Computed values

compound; symmetry; case; method; remark; result
In3SnO6; R-3; at 600 K; DFT (r2SCAN); "metallic, and in good metals electrons carry most of the heat; by r2SCAN, their part is 44 W/(m K) at 300 K; the lattice part leaves out scattering by electrons, so may be too high"; "lattice thermal conductivity 2.3 W/(m K); isotopically pure lattice thermal conductivity 2.3 W/(m K); lattice thermal conductivity in 100 nm grains 1.9 W/(m K); lattice thermal diffusivity 0.80 mm²/s; isochoric heat capacity 2.92 MJ/(m³ K); heat capacity weighted anharmonic linewidth percent of frequency 7.5"
ErAgW2O8; C2/m, #12; at 300 K; DFT (r2SCAN); -; "lattice thermal conductivity 1.4 W/(m K); isotopically pure lattice thermal conductivity 1.4 W/(m K); lattice thermal conductivity in 100 nm grains 1.3 W/(m K); lattice thermal diffusivity 0.57 mm²/s; isochoric heat capacity 2.52 MJ/(m³ K); heat capacity weighted anharmonic linewidth percent of frequency 3.3"
AgPtRhO4; Imma, #74; at 600 K; DFT (r2SCAN); -; "lattice thermal conductivity (a) 3.5 W/(m K); lattice thermal conductivity (b) 3.4 W/(m K); lattice thermal conductivity (c) 3.0 W/(m K)"
La4O4S3; Amm2; at 600 K; DFT (r2SCAN); -; "lattice thermal conductivity 2.9 W/(m K); isotopically pure lattice thermal conductivity 2.9 W/(m K); lattice thermal conductivity in 100 nm grains 2.3 W/(m K); lattice thermal diffusivity 1.5 mm²/s; isochoric heat capacity 1.99 MJ/(m³ K); heat capacity weighted anharmonic linewidth percent of frequency 4.1"
SrLaAsSe; R3m, #160; at 300 K; r²SCAN+rVV10; -; "lattice thermal conductivity (a) 9.9 W/(m K); lattice thermal conductivity (b) 9.9 W/(m K); lattice thermal conductivity (c) 7.2 W/(m K)"
La3ScO6; R-3, #148; at 600 K; DFT (r2SCAN); -; "lattice thermal conductivity 2.8 W/(m K); isotopically pure lattice thermal conductivity 2.8 W/(m K); lattice thermal conductivity in 100 nm grains 2.2 W/(m K); lattice thermal diffusivity 1.2 mm²/s; isochoric heat capacity 2.40 MJ/(m³ K); heat capacity weighted anharmonic linewidth percent of frequency 6.3"
BaLa2Se4; I-42d, #122; at 600 K; r²SCAN+rVV10; -; "lattice thermal conductivity 0.84 W/(m K); isotopically pure lattice thermal conductivity 0.84 W/(m K); lattice thermal conductivity in 100 nm grains 0.77 W/(m K); lattice thermal diffusivity 0.58 mm²/s; isochoric heat capacity 1.45 MJ/(m³ K); heat capacity weighted anharmonic linewidth percent of frequency 3.4"
PdGeSe3; C2/m; at 300 K; r²SCAN+rVV10; -; "lattice thermal conductivity (a) 1.1 W/(m K); lattice thermal conductivity (b) 20 W/(m K); lattice thermal conductivity (c) 1.1 W/(m K)"